First-principles data

- In3Al2N2As3 in R3m: DFT-LDA near-Fermi-level density of states (DOS, window half-width ≈ 0.2 eV) 0.076 states/eV per atom
- calcium cobalt ruthenium germanide (CaCoRuGe₂) in I4̄m2: r²SCAN near-Fermi-level density of states (DOS, window half-width ≈ 0.2 eV) 0.548 states/eV per atom